Computed values

tetragonal Tl2VF4 in I4/mmm, under biaxial strain of +0.8% in the (001) plane | DFT (LDA) | density of electronic states g(E) within roughly 0.2 eV on either side of the Fermi level 0.402 states/eV per atom | near-EF spin polarization 82.09 % | maximum spin magnetic moment on a single atom 2.842 μB
tetragonal AlCuMg2Se4 in I-42m | TASK | effective mass of electrons 0.23 m0
orthorhombic Al2PSb in Pmc2_1, under biaxial strain of +1% in the (001) plane | DFT-PBEsol | minimum optical phonon frequency ω_min at the Γ point (imaginary modes negative) 50.99 cm-1 | average lattice thermal conductivity at 300 K 23.84 W/m-K | directionally averaged lattice thermal conductivity at 300 K without isotope scattering 24.15 W/m-K
tetragonal AlTa4 in I4/m | DFT-r2SCAN | density of electronic states g(E) within roughly 0.2 eV on either side of the Fermi level 0.685 states/eV per atom | directionally averaged bare plasma frequency 3.527 eV | intraband plasma energy for polarisation parallel to the basal plane 3.248 eV | c-axis unscreened plasma energy 4.027 eV | orientation-averaged ρλ product 16.45 10⁻¹⁶ Ω m² | in-plane ρλ product 19.10 10⁻¹⁶ Ω m²
tetragonal Zn2ZrY in P4/mmm | DFT-HSE06 | density of electronic states g(E) within roughly 0.4 eV on either side of the Fermi level 0.539 states/eV per atom
orthorhombic In3AlAsSb3 in Pmm2 | rMGGAC | calculated minimum direct energy gap 1.090 eV
trigonal Mg2SiO4 in P-3m1, uniaxial strain ε = -2.4% along [1-100] | DFT-HSE06 | calculated bandgap 6.73 eV; vs measured: unstrained Mg2SiO4 (forsterite, Pnma): band gap = 8.7 eV (300 K, normal-incidence specular reflectance)
orthorhombic Cu3IrRh2 in Amm2 | DFT-r2SCAN | volumetric mass density 12.67 g/cm³ | nearest-neighbor distance averaged over all atoms 2.585 angstrom | Ir–neighbour distance averaged over the 12 closest atoms 2.641 angstrom